DFT results

* CaGa<sub>2</sub>Te<sub>4</sub> (Cccm, #66): DFT-r2SCAN formation energy -0.81 eV per atom
* Fe<sub>4</sub>Pt<sub>5</sub>Ni (P4/mmm, #123): DFT-r2SCAN formation energy -0.30 eV per atom
* Sn8Ge3Si5 (Pm): PET-OMAD-S (machine-learned potential) formation energy 0.11 eV per atom
* ordered Hf<sub>1.5</sub>Ti<sub>1.5</sub>Ir (R32, #155): DFT-PBEsol formation energy -0.52 eV per atom
* In6AlAs2P5 (Cm): DFT-r2SCAN formation energy -0.41 eV per atom
* SrLa<sub>2</sub>SnO<sub>6</sub> (R-3, #148): DFT-HSE06 formation energy -2.89 eV per atom
* SnMo3S2Te6 (P3m1): DFT-r2SCAN (remark: doubtful: it includes the strain energy of another functional's geometry) formation energy -0.29 eV per atom
* Hg8SeTe7 (Pmm2): DFT-HSE06 formation energy -0.28 eV per atom
* Hf4GaS8 (F-43m): SevenNet-0 (machine-learned potential) formation energy -1.39 eV per atom
* Zr5Si2C3 (R-3m): DFT-HSE06 formation energy -0.93 eV per atom
* In<sub>3</sub>B<sub>5</sub>N<sub>5</sub>P<sub>3</sub> (P3m1, #156): MACE-MPA-0 (machine-learned potential) (remark: doubtful: it includes the strain energy of another functional's geometry) formation energy 0.35 eV per atom
* Sc<sub>3</sub>InO (Pm-3m, #221): SevenNet-0 (machine-learned potential) formation energy -1.59 eV per atom
* ZrCoGe (P63/mmc): DFT-PBEsol formation energy -0.66 eV per atom
* Sn2SSe3 (C2/m), C2/m order with 46% unlike pairs: DFT (LDA) (remark: doubtful: it includes the strain energy of another functional's geometry) formation energy -0.21 eV per atom
* Cu2InSn (Pmc21): DFT-PBEsol formation energy 0.01 eV per atom
* Ca<sub>2</sub>OSe (P4/nmm, #129): DFT (LDA) (remark: doubtful: it includes the strain energy of another functional's geometry) formation energy -2.64 eV per atom
* Cr5Al2CN2 (R-3m), spins ferromagnetic: DFT-r2SCAN (remark: doubtful) formation energy -0.35 eV per atom
* Mg<sub>2</sub>PbHg<sub>4</sub>S<sub>7</sub> (R3m, #160): DFT-r2SCAN formation energy -0.62 eV per atom
* NaScTe2 (R-3m): DFT-PBEsol formation energy -1.18 eV per atom
* SrSnSb<sub>2</sub>O<sub>8</sub> (C2/m, #12): DFT-PBEsol formation energy -1.67 eV per atom
* Bi2InS4I (C2/m): DFT (LDA) (remark: doubtful: it includes the strain energy of another functional's geometry) formation energy -0.59 eV per atom
* CsLiAgF<sub>6</sub> (P-31c, #163): DFT (LDA) (remark: doubtful: it includes the strain energy of another functional's geometry) formation energy -2.00 eV per atom
* SnAsS<sub>3</sub> (C2/m, #12): DFT (LDA) formation energy -0.28 eV per atom
* NiCo2Pd (P3m1): PET-OMat-S (machine-learned potential) formation energy 0.06 eV per atom
* TaPd (P4/nmm): vdW-DF3-opt1 formation energy -0.36 eV per atom
* InGa<sub>6</sub>P<sub>3</sub>As<sub>4</sub> (R3m, #160): SCAN+rVV10 (remark: doubtful: it includes the strain energy of another functional's geometry) formation energy -0.37 eV per atom
* LaCrS<sub>3</sub> (R-3, #148): DFT-PBEsol formation energy -1.43 eV per atom
* Ta<sub>3</sub>CaN (Cmcm, #63): MACE-MPA-0 (machine-learned potential) formation energy -0.04 eV per atom
* CrPt<sub>5</sub> (P4/mmm, #123): DFT-PBEsol formation energy -0.12 eV per atom
* Cs<sub>2</sub>AuBi (Cmcm, #63): DFT-PBEsol formation energy -0.44 eV per atom
* Na<sub>3</sub>LaAs<sub>2</sub> (P-3m1, #164): DFT (LDA) formation energy -0.75 eV per atom
* Pb<sub>2</sub>HfSnO<sub>6</sub> (Fm-3m, #225): RPA@r2SCAN formation energy -2.17 eV per atom